| formula | space group | method | reflectance at a wavelength of 450 nm [%] | reflectance at a wavelength of 550 nm [%] | reflectance at a wavelength of 633 nm [%] | reflectance at a wavelength of 650 nm [%] |
|---|---|---|---|---|---|---|
| HfIrAuZn | I-4m2 | DFT (r2SCAN) | 51 | 56 | 55 | 55 |
| Sc4Ni3Pt | R-3m | DFT (r2SCAN) | 35 | 33 | 43 | 45 |
| Ca2Fe2Co3C4 | Fmmm | DFT (r2SCAN) | 47 | 49 | 53 | 53 |
| ZrVB3 | Cmcm | DFT (r2SCAN) | 50 | 49 | 53 | 53 |
| Pt3As2 | Ibam | DFT (r2SCAN) | 49 | 51 | 58 | 59 |
| Pd5Bi4 | C2/m | DFT (r2SCAN) | 59 | 62 | 63 | 63 |
| Sc3Zr3FeSb2 | P-62m | DFT (r2SCAN) | 44 | 49 | 51 | 51 |
| YPd2Ga2 | I4/mmm | DFT (r2SCAN) | 39 | 64 | 72 | 73 |
| SrC6 | P63/mmc | DFT (r2SCAN) | 52 | 62 | 73 | 75 |
| Pd14GaAl | P4/mmm | DFT (r2SCAN) | 60 | 66 | 69 | 69 |
| Mg5Ga4 | C2/m | DFT (r2SCAN) | 75 | 69 | 63 | 63 |
| ZrNb2Rh5 | Pbam | DFT (r2SCAN) | 59 | 56 | 59 | 59 |
| SrZn3 | Cmcm | DFT (r2SCAN) | 55 | 53 | 56 | 58 |
| MgPdAu6 | P-6m2 | DFT (r2SCAN) | 54 | 61 | 68 | 69 |
| Ni7Pd | P-6m2 | DFT (r2SCAN) | 66 | 69 | 71 | 72 |
| Sr2MgTaO6 | Fm-3m | DFT (r2SCAN) | 8 | 5 | 3 | 3 |
| CoAgZn2 | P4/mmm | DFT (r2SCAN) | 54 | 65 | 67 | 67 |
| YTa2N4 | Cmcm | DFT (r2SCAN) | 27 | 29 | 27 | 27 |
| Sc5Pd3 | P63/mcm | DFT (r2SCAN) | 40 | 52 | 59 | 59 |
| HfRhAl5 | P4/mmm | DFT (r2SCAN) | 49 | 52 | 52 | 52 |
| AgPtTe4 | P2/m | r²SCAN+rVV10 | 67 | 68 | 68 | 69 |
| SrY2Zn6 | P6/mmm | DFT (r2SCAN) | 38 | 59 | 68 | 69 |
| Cu2As2Se5 | C2/m | r²SCAN+rVV10 | 29 | 32 | 36 | 35 |
| LaInGe | Cmcm | DFT (r2SCAN) | 53 | 51 | 50 | 50 |
| NdPtSn | Pnma | DFT (r2SCAN) | 41 | 41 | 47 | 49 |
| La2Cu4Ga3Si | P-4m2 | DFT (r2SCAN) | 50 | 53 | 56 | 58 |
| La2Rh6SnB | R-3m | DFT (r2SCAN) | 49 | 57 | 63 | 63 |
| Hf2Au2In | P42/mnm | DFT (r2SCAN) | 52 | 55 | 57 | 58 |
| Cu2Zn4Al | Cmmm | DFT (r2SCAN) | 73 | 73 | 73 | 73 |
| CaLaAg2 | P4/mmm | DFT (r2SCAN) | 43 | 50 | 57 | 59 |
| Y3Rh2PtIn3 | P-62m | DFT (r2SCAN) | 53 | 47 | 42 | 44 |
| T2-phase Nb5GeB2 | - | DFT (r2SCAN) | 47 | 52 | 52 | 53 |